First-principles data

| crystal | symmetry | case | method | result |
|---|---|---|---|---|
| RhNi3(0001) slab | P6_3/mmc | film 8.2 angstroms in thickness | PBEsol | total magnetic moment per atom 0.80 μB per atom |
| cerium disilicide (CeSi2) | I4_1/amd | - | N12-SX | average DOS within approximately ±0.2 eV of the Fermi level 0.716 states/eV per atom |
| ordered CoSeBr0.75Cl0.25 | P1 | - | r2SCAN+rVV10 | polycrystalline shear modulus in the Voigt-Reuss-Hill approximation 21.10 GPa; VRH Young's modulus 53.29 GPa; formation energy referenced to the C2/m phases of CoSeBr and CoSeCl 1.951 meV/atom; Poisson's ratio (Hill) 0.263 |
| WV2IrO8 | Imm2 | Mo substituting for V (site 2 of 2), 1 in 6 | r²SCAN | energy of substitution 2.14 eV |